Calculated properties

an independent-particle absorption spectrum (r2SCAN+rVV10, shifted to G0W0's gap) gives NaReP2 (P63/mmc) a refractive-index anisotropy at 1064 nm of 1.090, a refractive index at a wavelength of 1064 nm of 3.91 and a calculated energy of the absorption threshold above the fundamental gap of 0.10 eV. HSE predicts that ScRh(BO3)2 (R-3) has a calculated direct band gap of 3.88 eV.